{"compound": "orthorhombic FeAg3F7 (iron silver fluoride)", "space_group": "Cmmm, No. 65", "system": "[100], [001] shear strain component = +1.8%", "method": "HSE06 hybrid DFT", "magnetic moment [μB per atom]": 0.4}
{"compound": "TaTe2", "space_group": "P63/mmc", "method": "r2SCAN+rVV10", "density [g/cm³]": 8.836, "mean distance to the nearest neighbour [Å]": 2.797, "lattice constant a [Å]": 3.699, "lattice constant c [Å]": 27.67, "mean distance from the Ta site to its 6 nearest neighbours [Å]": 2.797, "experiment": "TaTe2 (C2/m): density = 9.4 g/cm³"}